| Formula | Symmetry | System | Functional | Remark | Result |
|---|---|---|---|---|---|
| BaSrAl7Ge | P4mm | point defect Va_Al^{0} (site 4 of 5), simulation box of 30 atoms | PBE | - | density of states within about 0.4 eV of the Fermi level 0.364 states/eV per atom |
| NbWS2Se2 | P3m1 | point defect Va_W^{0}, simulation box of 24 atoms | GFN1-xTB (tight binding) | - | density of states within about 0.4 eV of the Fermi level 0.814 states/eV per atom |
| ZrAlB4 | Pmmm | Hf substituting for Zr, under +1% of biaxial strain in the (001) plane ({10-10} on the underlying hexagonal axes), 1 in 4 | PBE | - | density of states within about 0.4 eV of the Fermi level 0.178 states/eV per atom |
| MgYAg | P31m | point defect Ca_Y, 1 out of 9 | vdW-DF2 | - | density of states within about 0.4 eV of the Fermi level 0.857 states/eV per atom |
| yttrium hexaboride | Pm-3m | - | PBEsol | - | density of states within about 0.4 eV of the Fermi level 0.119 states/eV per atom |
| ordered Ga0.5Al0.5 | R-3m | point defect Sn_Ga, doped with 25% tin | r2SCAN+rVV10 | doubtful: the k-mesh, or the interpolation on it, may be too coarse | density of states within about 0.4 eV of the Fermi level 0.390 states/eV per atom |
| L21 LuAu2In | - | - | PBEsol | - | density of states within about 0.4 eV of the Fermi level 0.366 states/eV per atom |
| NbReSi | P31m | point defect Al_Si (6-fold site), 1 out of 9 | PBE | - | density of states within about 0.4 eV of the Fermi level 0.545 states/eV per atom |
| Ag2Al5 | R-3m | - | PBEsol | doubtful | density of states within about 0.4 eV of the Fermi level 0.361 states/eV per atom |
| IrO2 | P42/mnm | - | PBE | - | density of states within about 0.4 eV of the Fermi level 0.497 states/eV per atom; Drude plasma energy (mean over directions) 3.765 eV; Drude plasma energy (in the basal plane) 4.066 eV; Drude plasma energy (along c) 3.079 eV; resistivity times mean free path, ρλ (mean over directions) 12.15 10⁻¹⁶ Ω m²; resistivity times mean free path, ρλ (in the basal plane) 10.86 10⁻¹⁶ Ω m² |
| HfNb2VC4 | R3m | neutral Nb vacancy (site 1 of 2), 32-atom cell | LDA | - | density of states within about 0.4 eV of the Fermi level 0.348 states/eV per atom |
| Ge3C | Cm | In substituting for Ge (site 1 of 12), 1 in 36 | PBEsol | doubtful: it relaxed to a cell whose proportions differ from the given one's by over 8% | density of states within about 0.4 eV of the Fermi level 0.138 states/eV per atom |